Calculated properties

Crystal & Space group & System & Theory & Remark & Result \\
\hline
polar orthorhombic hafnium oxide & Pca2$_{1}$, #29 & copper in an interstitial position & r²SCAN & - & net atomic charge of Cu from Bader analysis, defect charge state +3 1.18 e; net atomic charge of Cu from Bader analysis, defect charge state +2 1.03 e; net atomic charge of Cu from Bader analysis, defect charge state +1 0.66 e; net atomic charge of Cu from Bader analysis, defect charge state -1 -0.09 e \\
the gas-phase ion-pair formation e⁻ + Ge(tBu)Cl3 → Ge(tBu)Cl2⁺ + Cl⁻ + e⁻ & - & - & B2GP-PLYP-D3(BJ)//ωB97X-D3(BJ) & not checked against measurements & thermochemical onset at 0 K 7.80 eV \\